First-principles data

r2SCAN predicts that Si on Hf's site next to Sn on Hf's site in monoclinic HfO2 in P21/c (charge 0, C1 symmetry, local vibrational mode: the 3rd highest of 3) (remark: may lie within the host's longitudinal optical band) has a KE(defect Si)/KE(mode) of 0.28, a fractional contribution to the kinetic energy of the mode from one oxygen atom located 1.67 Å from the defect silicon of 0.27, a kinetic energy distribution (KED) fraction for the more strongly contributing of 2 O atoms located 1.68 Å from the defect Si of 0.18, a mode kinetic energy fraction on O at 1.68 Å from the defect Si atom (lower value of 2 such neighbors) of 0.06 and a fractional contribution to the kinetic energy of the mode from one oxygen atom located 1.65 Å from the defect silicon of 0.05.